PET-MAD-S 1.6 (machine-learned potential) predicts that the (010) surface of Sb4AsPS4 in Cm (5.9 Å film) has an E_surf of 0.5 J/m2.
DFT-PBEsol gives a (110) film of PdZnAl (about 8 Å thick, with Ga for the outermost Zn) a work function of 4.5 eV.
r2SCAN+rVV10 predicts that Co4 Ni1 Si10 in C2/m has an average DOS within approximately ±0.4 eV of the Fermi level of 0.259 states/eV per atom.
PBE+D3(BJ) gives a neutral N vacancy (V_N) (site 2 of 8) in Ge1 N4 Si2 in Pm (28-atom host supercell) (remark: doubtful: the moment doesn't fit the electron count, so bands are partly filled on this k-mesh) a total spin magnetic moment of the cell of 0.860 Bohr magnetons and a largest on-site spin moment of 0.129 Bohr magnetons.
PET-OMat-S (machine-learned potential) predicts that Cd1 Mg1 S5 Zn3 in R3m has an elastic tensor component C44 of 22.00 GPa, a Poisson's ratio (Hill) of 0.316, a speed of sound (longitudinal, polycrystalline) of 5.050 km/s, a transverse wave speed c_T in a polycrystalline solid of 2.619 km/s and an elastic Debye temperature θ_D of 311.9 K.
DFT-r2SCAN predicts that Pd1 Sc1 Zn1 in Cmcm has a ΔE_f of -0.8 eV per atom.
DFT-PBEsol gives a substitutional F impurity at the O site (F_O) (next to 1 Hf and 2 Zr) in Hf1 O4 Zr1 in I-4m2 (doped with 25% fluorine) (remark: doubtful) a unit-cell parameter c of 10.68 Å and a change in cell volume per atom of 4.247 %.
DFT-PBEsol gives the (11-20) L11 CuNi surface (6.2 Å thick film) a work function of 4.6 eV.